First-principles data

- NdPdBi (F-43m, #216), T = 300 K: r2SCAN+rVV10 size of cubic forces relative to harmonic forces in per cent for classical thermal motion 16, percent of heat-carrying phonon scattering due to four-phonon processes 9, coherences' conductivity κ_C as a percentage of total lattice thermal conductivity 1
- Gd2MoO6 (I41/acd, #142): r2SCAN meta-GGA lattice vibrational free energy at 50 K 64 meV atom⁻¹, lattice vibrational free energy at 100 K 62 meV atom⁻¹, lattice vibrational free energy at 200 K 51 meV atom⁻¹, lattice vibrational free energy at 298 K 32 meV atom⁻¹, lattice vibrational free energy at 600 K -63 meV atom⁻¹, lattice vibrational free energy at 1000 K -244 meV atom⁻¹